PET-OMat-S (machine-learned potential) predicts that WMo₄Si₃ (I4/mcm, tetragonal) (under +0.75% shear between [100] and [001]) has a strain energy of 0.249 meV atom⁻¹ and a tangential stress of 0.738 GPa. PBEsol gives MnPtNiSn (F4̄3m, cubic) (at p = 4 GPa) a unit-cell parameter a of 6.144 Å, a ρ of 12.24 g/cc and an average nearest-neighbor distance ⟨dNN⟩ of 2.660 Å. HSE06 predicts that RbK4CuBi2 (R-3m) has a theoretical bandgap of 0.76 eV. HSE06+D3(BJ) gives Pt₃ZrTeSe₇ (P3m1, trigonal) (at p = 0.5 GPa) an electronic DOS in a window of about ±0.4 eV centered on the Fermi energy of 0.147 states/eV per atom. r²SCAN gives K₂VBr₆ (Fm3̄m, cubic) (alternating spin-up and spin-down (111) planes) a total magnetic moment per atom of 0.00 Bohr magnetons per atom. HSE06+D3(BJ) predicts that Ta₂GeSeTe (P3m1, trigonal) has a theoretical bandgap of 0.00 eV. PET-OMat-S (machine-learned potential) gives YAgCuIn (F-43m) a mean atomic volume of 19.9 Å^3/atom. r²SCAN predicts that Mg4Zn3O7 (R-3m) (R-3m order with 29% unlike pairs) has an E_form of -2.40 eV/atom.